Formula  Space group  System  Method  Remark  Result
baddeleyite-type HfO2  -  H–Y complex (H_i–Y_Hf), net spin 1 μB at charge -1 and 0 μB at charge -2, in a metastable form at charge -1  DFT-HSE06  one charge is never the lowest (negative U); the pair isn't bound at some charges; the host also self-traps holes; such barriers missed their lab check, and real ones can be far lower  Marcus capture barrier (hole capture at charge -2) 0.12 eV
alpha-quartz SiO2  #154  vacancy–P complex (V_Si–P_Si), net spin 1 μB at charge 0 and 0 μB at charge -1, in a metastable form at charge 0  DFT-r2SCAN  one vibration describes it poorly; such barriers missed their lab check, and real ones can be far lower  Marcus capture barrier (electron capture at charge 0) 1.97 eV